compound & space group & case & functional & result \\
\hline
strontium metatantalate & P$\bar{3}$1m, no. 162 & - & hybrid DFT (HSE06) & lattice constant a 5.312 Å; lattice constant c 5.344 Å; density 6.937 g/cm³; mean distance to the nearest neighbour 2.050 Å; mean distance from Ta to its 6 nearest neighbours 1.985 Å \\
ordered AgInS$_{0.5}$Te$_{1.5}$ & C2, no. 5 & $\mathrm{O_{S}}$, substitution level 1/4 & DFT (r2SCAN) & lattice constant a 13.60 Å; lattice constant b 6.401 Å; lattice constant c 6.272 Å; mean distance from the doped site to its 4 nearest neighbours 2.242 Å; change in volume per atom -2.627 % \\
Ag$_2$YMg & P4/mmm, no. 123 & - & DFT (r2SCAN) & lattice constant a 3.476 Å; lattice constant c 6.986 Å; density 6.471 g/cm³; mean distance to the nearest neighbour 2.968 Å; mean distance from Ag to its 14 nearest neighbours 3.217 Å \\
Pt3TeS4Se & R3 & - & HSE06+D3 & lattice constant a 6.306 Å; lattice constant c 15.52 Å; density 8.575 g/cm³; mean distance to the nearest neighbour 2.414 Å; mean spacing of the layers 5.173 Å \\
ordered ZrTa$_{0.5}$Nb$_{0.5}$Te$_4$ & P$\bar{3}$m1, no. 164 & - & r2SCAN+D3(BJ) & lattice constant a 3.832 Å; lattice constant c 27.09 Å \\
Ge$_2$Si$_5$ & I$\bar{4}$m2, no. 119 & $\mathrm{Sn_{Ge}}$ (site 2 of 2), 12.5% Sn doping & hybrid DFT (HSE06) & lattice constant a 3.913 Å; lattice constant c 38.75 Å; mean distance from the doped site to its 4 nearest neighbours 2.547 Å; change in volume per atom 1.671 % \\
AlZn$_2$AgLa$_4$ & R$\bar{3}$m, no. 166 & $\mathrm{Si_{Al}}$, substitution level 1/4 & DFT (r2SCAN) & lattice constant a 5.338 Å; lattice constant c 26.25 Å; mean distance from the doped site to its 8 nearest neighbours 3.173 Å; change in volume per atom -0.540 % \\
Zn$_3$Hg$_3$SeTe$_5$ & Pm, no. 6 & - & DFT (r2SCAN) & lattice constant a 6.276 Å; lattice constant b 4.430 Å; lattice constant c 13.28 Å \\
CoRh$_4$V$_4$ & I4/mmm, no. 139 & $\mathrm{Au_{Rh}}$, substitution level 1/12 & DFT (r2SCAN) & lattice constant a 8.073 Å; lattice constant c 3.650 Å; mean distance from the doped site to its 12 nearest neighbours 2.683 Å; change in volume per atom 0.896 % \\
SrPdAu4 & P-6m2 & Ba substituting for Sr, 1 in 6 & DFT (r2SCAN) & lattice constant a 5.637 Å; lattice constant c 4.542 Å; mean distance from the doped site to its 18 nearest neighbours 3.521 Å; change in volume per atom 0.628 % \\
Bi$_4$As$_2$S$_3$ & P$\bar{3}$m1, no. 164 & $\mathrm{Se_{As}}$, substitution level 1/8 & r2SCAN+D3(BJ) & lattice constant a 4.136 Å; lattice constant c 16.07 Å; mean distance from the doped site to its 6 nearest neighbours 3.038 Å; change in volume per atom 0.700 % \\
6H-zinc sulfide & - & $\mathrm{Te_{S}}$ (site 1 of 3), substitution level 1/24 & DFT (r2SCAN) & lattice constant a 3.831 Å; lattice constant c 18.79 Å; mean distance from the doped site to its 4 nearest neighbours 2.544 Å; change in volume per atom 1.717 % \\